{"compound": "non-crystalline SiO₂ bearing 4.1 surface OH groups per nm²", "system": "reaction O-H* + O-GaCl2* → (O)2GaCl* + HCl (later ligand exchange; following O-H* + GaCl3 → O-GaCl2* + HCl; the grafted Ga is bonded to one O and one OH of the surface), 1.45 nm² cell", "method": "r2SCAN+rVV10", "remark": "one patch of a glass that a learned potential made", "TS bond length of the new H-Cl bond [angstrom]": 1.30, "TS bond length of the scissile O-H bond [angstrom]": 2.30, "TS bond length of the scissile Ga-Cl bond [angstrom]": 2.42, "lower bound on the imaginary frequency of the transition state [cm⁻¹]": 450}